First-principles data

Calculations on a shorted capacitor of wurtzite ZnO (0001) between N-ended MoN(0001) electrodes (8 cation planes thick, NiAs-type MoN strained to fit the film, abrupt single-domain model, at the interface that the polarization points toward) with r²SCAN+rVV10 (remark: not checked against measurements; an electrode reconstructed) yield a distance along the interface normal from the film's last cations to the 1st electrode layer of 1.89 Å, a Δz_buckling (first electrode layer) of 0.01 Å, a total Bader charge in the interface-side half of the electrode slab of -4.04 e/nm², a mean QTAIM charge of the outermost O atoms in the film of -1.23 e and a furthest extent of the film's oxygen beyond its last cation layer towards the electrode of -0.67 Å.
Calculations on Co on Hf's site at the I2 stacking fault on (0001) in Hf (P63/mmc) with r²SCAN yield a μ(Co) at the nearest site to the fault plane of 1.97 μ_B and a magnetic moment of Co far from the fault of 1.64 μ_B.
With r²SCAN molecular dynamics, we obtain for the recoil ejection of Hf from the surface of rearranged form of bare monoclinic HfO2(001), then modified (added HCl: 0.9 per nm²) (kick along the outward normal to the Hf atom, which has 5 Hf-O and 1 Hf-Cl bonds to the surface and lies 1.97 Å below the highest atom, 1.06 nm² cell at 0 K, one trajectory after a recoil of 17.58 eV) (remark: may be off, as the trajectory didn't conserve energy well) a potential energy change at 11.8 fs of 1.56 eV, a potential energy change at 25.3 fs of 3.61 eV, a potential energy change at 38.8 fs of 5.08 eV, a potential energy change at 53.8 fs of 6.53 eV, a potential energy change at 68.8 fs of 7.93 eV and a potential energy change at 88.3 fs of 10.06 eV.
With PBEsol + Landauer transport, we obtain for Ru_Mo at the (112)[1-10] STGB in C11b MoSi2 (4.89 solute atoms per nm²) (remark: the same calculation in r2SCAN missed its lab check on pure metals' clean boundaries; the functionals differ widely on the added resistance; may not be converged; sensitive to the cell, as the crystal has few channels) an impurity-induced excess boundary resistance (resistance × area) of 9.4 fΩ m², a specific resistance of 23.1 fΩ m², an average electron reflection coefficient of 77.0 % and an area-normalised Landauer conductance, G/A of 0.03326 ×10¹⁵ S/m².